DFT results

PBEsol gives neutral V_As in tetragonal Pt5GaAs in P4/mmm (cell size N_atoms = 28) a density of states within about 0.4 eV of the Fermi level of 0.575 states/eV per atom.
PET-MAD-S 1.6 (machine-learned potential) gives rhombohedral KMg2Cd2As3 in R-3m a shear modulus (Hill average) of 26.48 GPa, a Young's modulus (Hill average) of 65.04 GPa, an elastic constant C11 of 89.75 GPa, an elastic constant C12 of 33.46 GPa, an elastic constant C13 of 14.63 GPa and an elastic constant C33 of 64.06 GPa.
LDA gives Li_Sc in wolframite-type scandium tantalate (1-in-4 replacement) (remark: doubtful: the run may have ended in a false, metastable or unconverged electronic or spin state) a net spin moment of the cell of 2 μB.
r2SCAN predicts that cubic V3Te in Pm-3n has a density of states within about 0.4 eV of the Fermi level of 0.611 states/eV per atom.
r2SCAN gives a (110) film of NbPt4Pd2 (about 11 Å thick (on the ordered crystal's own axes), with Au for the outermost Pd) a work function of 5.21 eV.
HSE06+D3(BJ) predicts that a two-dimensional crystal of monoclinic Hf2VSnS8 in P2/m (1 monolayer) (remark: doubtful: it includes the strain energy of another functional's geometry) has a formation energy of -1.20 eV per atom.
PBEsol gives Sn_Pt in cubic PtIn2 in Fm-3m (dopant: Sn, 12.5%) a density of states within about 0.4 eV of the Fermi level of 0.371 states/eV per atom.
PET-MAD-S 1.6 (machine-learned potential) predicts that MgCu2I4 in I-42m has a bulk modulus of 22 GPa.
AM05 gives neutral Al_In in tetragonal Hf9In2Al in P4/mmm (cell size N_atoms = 24) a density of states within about 0.4 eV of the Fermi level of 0.852 states/eV per atom.
r2SCAN predicts that the (001) surface of orthorhombic NbNiSi in Pnma (10.5-Å-thick slab) has a mean distance to the nearest neighbour of 2.399 Å, a distance between the film's outermost nuclei of 9.232 Å and a shortest distance between two atoms of 2.262 Å.
MS2 predicts that Se_Te in monoclinic PdTe2O5 in C2/c (1-in-8 replacement) (remark: doubtful: it includes the strain energy of another functional's geometry) has a substitution energy of 0.83 eV.
r2SCAN predicts that the (110) surface of tetragonal AgZnGa in I4mm (12.2-Å-thick slab) has a surface energy of 0.49 J/m².